Calculated properties

Q: What does PBEsol give for CaPdPtAu4 in No. 119?
A: The mean density of states in a window of roughly ±0.4 eV centred on EF is 0.417 states/eV per atom, the arithmetic mean of the Voigt and Reuss shear moduli is 42.05 GPa, the E_VRH is 115.1 GPa, the maximum zone-centre phonon frequency ω_max of the modelled cell is 215.7 cm-1, the alloy formation enthalpy from the I4/mmm parent compounds CaPd2Au4 and CaPt2Au4 is -1.080 meV atom⁻¹ and the Poisson's ratio (Hill) is 0.369.